Calculated properties

1. Ti5Al [P-62m]: DFT-r2SCAN width of hyperbolic range 0.00 eV, mean interband ε2 from 800 to 2500 nm 46
2. SrRhSi2 [Cmcm]: DFT-r2SCAN width of hyperbolic range 0.00 eV, mean interband ε2 from 800 to 2500 nm 25
3. YInSn [Cmcm]: DFT-r2SCAN width of hyperbolic range 0.00 eV, mean interband ε2 from 800 to 2500 nm 39
4. BiZrS2 [C2/c]: DFT-r2SCAN width of hyperbolic range 0.00 eV, mean interband ε2 from 800 to 2500 nm 16